First-principles data

crystal	space group	theory	average bond length from Ni to its 14 closest atoms [Å]
orthorhombic Mg$_{3}$Hf$_{3}$Ni$_{5}$Pd	Cmm2	DFT (r2SCAN)	2.906